Bis(cyclopentadienyl)cobalt adsorbed on amorphous Si3N4 with 4.3×10¹⁴ cm⁻² NH2 and 4.3×10¹⁴ cm⁻² NH (in-plane cell area 1.16 nm², pressure of the gas 10 Pa) was studied in transition-state theory on optB88-vdW//r2SCAN+rVV10 (remark: not checked against measurements; one patch of a glass that a learned potential made; the slab has a lower form), where its base-10 logarithm of the equilibrium fractional coverage of the intact adsorbate at 250 °C, without reactions equals -5.8. The etch step Cl2(g) → Cl (held as an anion, near the surface but with no covalent bond to it) + Cl (on a further Si and a further Si), with the surface's Si-Si parted (the first reaction of Cl2 near the Si-Si back bond of (*Si)SiCl3; once the site has reacted with 2 Cl2; Ge in place of one of the site's Si neighbours) on Cl-terminated Si(100)-(2×1), one Cl per dimer atom (lateral cell area of 1.18 nm²) was studied in RPBE//r2SCAN+rVV10 (remark: not checked against measurements; includes the strain of a crowded layer), where its pre-reaction adsorption energy, negative for a bound state equals 0.14 eV and its energy of the product relative to the separated reactants equals 1.45 eV. Within ωB97M-V//PBE0-D3(BJ), the gas-phase reaction Ir(MeCp)(chd) + HF → IrF(chd) + MeCpH (chd: 1,3-cyclohexadiene) (remark: not checked against measurements) is found to have an enthalpy change of the reaction at 298 K of 184.0 kJ/mol, a Δ_rG (298 K, 1 bar) of 167 kJ/mol, a Δ_rG (500 K, 1 bar) of 156 kJ/mol and a Δ_rG (700 K, 1 bar) of 145 kJ/mol. atomic O on bare beta-Mo2N(001) (surface coverage 0.69 /nm²) was studied in rev-vdW-DF2 (remark: the surface is metastable, as it has a lower form), where its shortest O-Mo bond length between adsorbate and surface equals 2.00 Å.